Calculated properties

We ran LDA on SnReS2Se2 (No. 187) and found that its lowest zone-center optical phonon frequency (negative if imaginary) is 36.00 cm^-1.